Computed values

We ran r2SCAN with independent particles and r2SCANh's gap, at long wavelengths on ZnInGaSe4 (#82) (gap: own, wavelength: 589, thickness: 500) and found that its long-wave refractive index by independent particles is 2.57 and its long-wave birefringence by independent particles is 0.025. We ran r2SCAN+U with independent particles and HSE06's gap, at long wavelengths on TbCrTeO6 (#163) (gap: HSE06, wavelength: 193, thickness: 500) and found that its long-wave refractive index by independent particles is 1.94 and its long-wave birefringence by independent particles is 0.080. We ran r2SCAN with independent particles and HSE06's gap, at long wavelengths on Ba2MgGe2O7 (P-421m) (gap: HSE06, wavelength: 193, thickness: 500) and found that its long-wave refractive index by independent particles is 1.71 and its long-wave birefringence by independent particles is 0.037. When Ti2V4O9 (P-3c1) (gap: HSE06, wavelength: 540, thickness: 500) is calculated with r2SCAN+U with independent particles and HSE06's gap, at long wavelengths, the long-wave refractive index by independent particles is 2.83 and the long-wave birefringence by independent particles is 0.529.